Simulation summary

gas-phase proton-transfer reaction NbCl<sub>5</sub> + PH<sub>3</sub> → Nb(PH<sub>2</sub>)Cl<sub>4</sub> + HCl by PBE0-D3(BJ)//ωB97X-D3(BJ) (remark: the same calculation in ωB97M-V missed its lab check on transition metals' reaction enthalpies) → enthalpy change from reactants to products at 298 K 59.0 kJ/mol
metathesis reaction Ni(CH<sub>2</sub>CHCH<sub>2</sub>)<sub>2</sub> + Ga(CH<sub>3</sub>)<sub>3</sub> → Ni(CH<sub>2</sub>CHCH<sub>2</sub>)(CH<sub>3</sub>) + Ga(CH<sub>2</sub>CHCH<sub>2</sub>)(CH<sub>3</sub>)<sub>2</sub> in the gas phase by CCSD(T)//ωB97X-D3(BJ) (remark: not checked against measurements; a large T1 diagnostic) → enthalpy change from reactants to products at 298 K 156.9 kJ/mol
metathesis reaction NbI<sub>5</sub> + BCl<sub>3</sub> → NbClI<sub>4</sub> + BCl<sub>2</sub>I in the gas phase by PW6B95-D3(BJ)//ωB97X-D3(BJ) (remark: not checked against measurements) → enthalpy change from reactants to products at 298 K 24.4 kJ/mol
gas-phase proton-transfer reaction SiCl(CH<sub>3</sub>)<sub>3</sub> + HI → SiClI(CH<sub>3</sub>)<sub>2</sub> + CH<sub>4</sub> by ωB97M-V//ωB97X-D3(BJ) → enthalpy change from reactants to products at 298 K -79.0 kJ/mol, free enthalpy of reaction Δ<sub>r</sub>G at 100 °C and 1 bar -79.6 kJ/mol, free enthalpy of reaction Δ<sub>r</sub>G at 200 °C and 1 bar -79.4 kJ/mol, free enthalpy of reaction Δ<sub>r</sub>G at 300 °C and 1 bar -79.1 kJ/mol, free enthalpy of reaction Δ<sub>r</sub>G at 400 °C and 1 bar -78.6 kJ/mol
(EtCp)Rh(CO)2 + PH<sub>3</sub> gas-phase protolysis to Rh(PH<sub>2</sub>)(CO)<sub>2</sub> + EtCpH, EtCpH: 1-ethylcyclopentadiene by r2SCAN-D4//ωB97X-D3(BJ) (remark: the same calculation in ωB97M-V missed its lab check on transition metals' reaction enthalpies) → enthalpy change from reactants to products at 298 K 137.1 kJ/mol
gas-phase insertion MoHCp(CO)3 + SiH2 → Mo(SiH3)Cp(CO)3 by PBE0-D3(BJ)//ωB97X-D3(BJ) (remark: the same calculation in ωB97M-V missed its lab check on transition metals' reaction enthalpies) → enthalpy change from reactants to products at 298 K -286.6 kJ/mol
gas-phase proton-transfer reaction SiHCl<sub>3</sub> + CH<sub>3</sub>C(O)OH → SiCl<sub>3</sub>OC(CH<sub>3</sub>)(O) + H<sub>2</sub> by ωB97M-V//ωB97X-D3(BJ) → enthalpy change from reactants to products at 298 K -78.9 kJ/mol, free enthalpy of reaction Δ<sub>r</sub>G at 100 °C and 1 bar -59.7 kJ/mol, free enthalpy of reaction Δ<sub>r</sub>G at 200 °C and 1 bar -54.5 kJ/mol, free enthalpy of reaction Δ<sub>r</sub>G at 300 °C and 1 bar -49.6 kJ/mol, free enthalpy of reaction Δ<sub>r</sub>G at 400 °C and 1 bar -44.9 kJ/mol
the gas-phase abstraction Nb((CH3)3CN)(N(CH3)2)3 + CH3 → Nb(CH3C(CH2)(CH3)N)(N(CH3)2)3 + CH4 by PW6B95-D3(BJ)//ωB97X-D3(BJ) (remark: the same calculation in ωB97M-V missed its lab check on transition metals' reaction enthalpies) → enthalpy change from reactants to products at 298 K -9.1 kJ/mol
gas-phase ligand exchange SiH3N(CH3)2 + SiH(CH3)3 → SiH4 + Si(CH3)3(N(CH3)2) by CCSD(T)//ωB97X-D3(BJ) (remark: not checked against measurements) → enthalpy change from reactants to products at 298 K -13.7 kJ/mol
NbBr<sub>5</sub> + Si<sub>2</sub>Cl<sub>6</sub> → Nb(SiCl<sub>3</sub>)Br<sub>4</sub> + SiBrCl<sub>3</sub> (silylation, gas phase) by r2SCAN-D4//ωB97X-D3(BJ) (remark: not checked against measurements; an atom bridges the metal and another atom in the product) → enthalpy change from reactants to products at 298 K 24.4 kJ/mol
bimolecular oxidative-addition reaction between RhH(PF<sub>3</sub>)<sub>3</sub>(g) and SiH<sub>2</sub>Cl<sub>2</sub>(g) producing RhH(SiH<sub>2</sub>Cl)Cl(PF<sub>3</sub>)<sub>3</sub>(g) by PBE0-D3(BJ)//ωB97X-D3(BJ) (remark: the same calculation in ωB97M-V missed its lab check on transition metals' reaction enthalpies; the path may end in a higher isomer of the product) → enthalpy change from reactants to products at 298 K -23.0 kJ/mol
gas-phase proton-transfer reaction Ni(CH<sub>2</sub>CHCH<sub>2</sub>)<sub>2</sub> + HI → Ni(CH<sub>2</sub>CHCH<sub>2</sub>)I + CH<sub>3</sub>CHCH<sub>2</sub> by r2SCAN-D4//ωB97X-D3(BJ) (remark: the same calculation in ωB97M-V missed its lab check on transition metals' reaction enthalpies) → enthalpy change from reactants to products at 298 K -29.2 kJ/mol
gas-phase conversion of the N,N'-dimethylacetamidinate complex Rh(Me-amd)(CO)<sub>2</sub> to RhH(Me-amd)(PH<sub>2</sub>)(CO)<sub>2</sub> by oxidative addition of PH<sub>3</sub>, Me-amd: N,N'-dimethylacetamidinate by PBE0-D3(BJ)//ωB97X-D3(BJ) (remark: the same calculation in ωB97M-V missed its lab check on transition metals' reaction enthalpies) → enthalpy change from reactants to products at 298 K 7.9 kJ/mol
gas-phase reaction MoCp2 + SiH3NHSiH3 → MoH(N(SiH3)2)Cp2, second reactant: a molecular model of an imide bridge; surface modeled: silicon nitride by PW6B95-D3(BJ)//ωB97X-D3(BJ) (remark: not checked against measurements) → enthalpy change from reactants to products at 298 K -114.3 kJ/mol
metathesis reaction Si(CH<sub>2</sub>CH<sub>3</sub>)<sub>2</sub>(CH<sub>3</sub>)<sub>2</sub> + Zn(C<sub>2</sub>H<sub>5</sub>)<sub>2</sub> → Si(CH<sub>2</sub>CH<sub>3</sub>)<sub>3</sub>(CH<sub>3</sub>) + Zn(C<sub>2</sub>H<sub>5</sub>)(CH<sub>3</sub>) in the gas phase by r2SCAN-D4//ωB97X-D3(BJ) (remark: not checked against measurements) → enthalpy change from reactants to products at 298 K -8.1 kJ/mol
gas-phase ligand exchange via proton transfer Co(CH2CHCH2)(CO)3 + (CH3)2NNH2 → Co(CH3N(CH3)NH)(CO)3 + CH3CHCH2 by ωB97M-V//ωB97X-D3(BJ) (remark: this method missed its lab check on transition metals' reaction enthalpies) → enthalpy change from reactants to products at 298 K 23.9 kJ/mol, free enthalpy of reaction Δ<sub>r</sub>G at 100 °C and 1 bar 21.3 kJ/mol, free enthalpy of reaction Δ<sub>r</sub>G at 200 °C and 1 bar 21.0 kJ/mol, free enthalpy of reaction Δ<sub>r</sub>G at 300 °C and 1 bar 20.8 kJ/mol, free enthalpy of reaction Δ<sub>r</sub>G at 400 °C and 1 bar 20.7 kJ/mol
metathesis reaction ReCl<sub>5</sub> + SiH<sub>2</sub>Cl<sub>2</sub> → ReHCl<sub>4</sub> + SiHCl<sub>3</sub> in the gas phase by PBE0-D3(BJ)//ωB97X-D3(BJ) (remark: not checked against measurements; strong spin-orbit coupling is left out) → enthalpy change from reactants to products at 298 K -31.3 kJ/mol
the gas-phase oxidative addition Mo(CH2CHCHCH2)2 + SiH2Cl2 → Mo(CH2CHCHCH2)2(SiH2Cl)Cl by ωB97M-V//ωB97X-D3(BJ) (remark: this method missed its lab check on transition metals' reaction enthalpies) → enthalpy change from reactants to products at 298 K -124.0 kJ/mol, free enthalpy of reaction Δ<sub>r</sub>G at 100 °C and 1 bar -46.9 kJ/mol, free enthalpy of reaction Δ<sub>r</sub>G at 200 °C and 1 bar -26.2 kJ/mol, free enthalpy of reaction Δ<sub>r</sub>G at 300 °C and 1 bar -5.7 kJ/mol, free enthalpy of reaction Δ<sub>r</sub>G at 400 °C and 1 bar 14.7 kJ/mol
gas-phase reaction Ta(NtBu)(NMe2)3 + NH3 → Ta(NtBu)(NH2)(NMe2)2 + HNMe2 by ωB97M(2)//PBE0-D3(BJ) (remark: not checked against measurements) → reaction enthalpy change, ΔH<sub>rxn</sub> (298 K) 12.9 kJ/mol
the gas-phase protolysis Mo((CH3)3CN)2(N(CH3)2)2 + H2O2 → Mo((CH3)3CN)2(N(CH3)2)(OOH) + HN(CH3)2 by ωB97M-V//ωB97X-D3(BJ) (remark: this method missed its lab check on transition metals' reaction enthalpies) → enthalpy change from reactants to products at 298 K -35.7 kJ/mol, free enthalpy of reaction Δ<sub>r</sub>G at 100 °C and 1 bar -34.8 kJ/mol, free enthalpy of reaction Δ<sub>r</sub>G at 200 °C and 1 bar -35.3 kJ/mol, free enthalpy of reaction Δ<sub>r</sub>G at 300 °C and 1 bar -35.8 kJ/mol, free enthalpy of reaction Δ<sub>r</sub>G at 400 °C and 1 bar -36.4 kJ/mol
the gas-phase protolysis InCl3 + HBr → InBrCl2 + HCl by ωB97M-V//ωB97X-D3(BJ) → enthalpy change from reactants to products at 298 K -18.3 kJ/mol, free enthalpy of reaction Δ<sub>r</sub>G at 100 °C and 1 bar -20.7 kJ/mol, free enthalpy of reaction Δ<sub>r</sub>G at 200 °C and 1 bar -21.3 kJ/mol, free enthalpy of reaction Δ<sub>r</sub>G at 300 °C and 1 bar -21.8 kJ/mol, free enthalpy of reaction Δ<sub>r</sub>G at 400 °C and 1 bar -22.4 kJ/mol
the gas-phase silylation MoO2Br2 + Si2Cl6 → MoO2(SiCl3)Br + SiBrCl3 by PW6B95-D3(BJ)//ωB97X-D3(BJ) (remark: not checked against measurements; a species has a lower, rearranged form) → enthalpy change from reactants to products at 298 K 38.2 kJ/mol
gas-phase reaction Si(OCH3)3(CH2CH2CH3) + SiCl(OSiH3)3 → SiCl(OCH3)2(CH2CH2CH3) + Si(OCH3)(OSiH3)3, second reactant: a molecular model of a chloride; surface modeled: silica by ωB97M-V//ωB97X-D3(BJ) (remark: not checked against measurements) → enthalpy change from reactants to products at 298 K -15.5 kJ/mol, free enthalpy of reaction Δ<sub>r</sub>G at 100 °C and 1 bar -19.3 kJ/mol, free enthalpy of reaction Δ<sub>r</sub>G at 200 °C and 1 bar -20.2 kJ/mol, free enthalpy of reaction Δ<sub>r</sub>G at 300 °C and 1 bar -21.1 kJ/mol, free enthalpy of reaction Δ<sub>r</sub>G at 400 °C and 1 bar -21.9 kJ/mol
gas-phase reaction CH3C(CH3)NCHCH2 → CH3C(CH3)NH + C2H2 by rev-vdW-DF2//PBE0-D3(BJ) (remark: not checked against measurements) → molar enthalpy of reaction at 298 K 160.2 kJ/mol
gas-phase reaction of CrO2Cl2 with (CH3)2NNH2 giving CrO2(CH3N(CH3)NH)Cl and HCl by PW6B95-D3(BJ)//ωB97X-D3(BJ) (remark: the same calculation in ωB97M-V missed its lab check on transition metals' reaction enthalpies) → enthalpy change from reactants to products at 298 K -38.8 kJ/mol
gas-phase ligand exchange between Rh(hfac)(CO)<sub>2</sub> and Al(CH<sub>3</sub>)<sub>2</sub>Cl yielding RhCl(CO)<sub>2</sub> and Al(hfac)(CH<sub>3</sub>)<sub>2</sub>, hfac: hexafluoroacetylacetonate by PW6B95-D3(BJ)//ωB97X-D3(BJ) (remark: not checked against measurements) → enthalpy change from reactants to products at 298 K -4.9 kJ/mol
the gas-phase abstraction Ti(CH3)Cl3 + CH3 → Ti(CH2)Cl3 + CH4 by ωB97M-V//ωB97X-D3(BJ) (remark: this method missed its lab check on transition metals' reaction enthalpies) → enthalpy change from reactants to products at 298 K -23.3 kJ/mol, free enthalpy of reaction Δ<sub>r</sub>G at 100 °C and 1 bar -29.5 kJ/mol, free enthalpy of reaction Δ<sub>r</sub>G at 200 °C and 1 bar -30.5 kJ/mol, free enthalpy of reaction Δ<sub>r</sub>G at 300 °C and 1 bar -31.4 kJ/mol, free enthalpy of reaction Δ<sub>r</sub>G at 400 °C and 1 bar -32.0 kJ/mol
gas-phase silylation Cu(dmap)2 + Si2H6 → Cu(SiH3)(dmap) + SiH3OCH(CH2N(CH3)2)(CH3), dmap: 1-dimethylamino-2-propoxide by PW6B95-D3(BJ)//ωB97X-D3(BJ) (remark: not checked against measurements) → enthalpy change from reactants to products at 298 K 19.0 kJ/mol
gas-phase proton-transfer reaction Co(CH<sub>2</sub>CHCH<sub>2</sub>)(CO)<sub>3</sub> + H<sub>2</sub>O<sub>2</sub> → Co(OOH)(CO)<sub>3</sub> + CH<sub>3</sub>CHCH<sub>2</sub> by CCSD(T)//ωB97X-D3(BJ) (remark: the same calculation in ωB97M-V missed its lab check on transition metals' reaction enthalpies; a large T1 diagnostic) → enthalpy change from reactants to products at 298 K 80.1 kJ/mol
gas-phase abstraction SiH(N(CH3)2)3 + F → Si(N(CH3)2)3 + HF by r2SCAN-D4//ωB97X-D3(BJ) → enthalpy change from reactants to products at 298 K -182.5 kJ/mol
gas-phase reaction HfCp2Cl2 + cyclo[NHSiH2NHSiH2] → Hf(NHSiH2NHSiH2(cyclo[CHCHCHCHCH]))CpCl2, second reactant: a molecular model of a silazane ring of two Si; surface modeled: silicon nitride by r2SCAN-D4//ωB97X-D3(BJ) (remark: not checked against measurements; the new group bends back onto the metal, which a surface may not allow; a structure keeps a stray imaginary mode) → enthalpy change from reactants to products at 298 K -28.2 kJ/mol
the gas-phase abstraction Ga(C2H5)3 + NH2 → Ga(CH3CH)(C2H5)2 + NH3 by PBE0-D3(BJ)//ωB97X-D3(BJ) → enthalpy change from reactants to products at 298 K -57.1 kJ/mol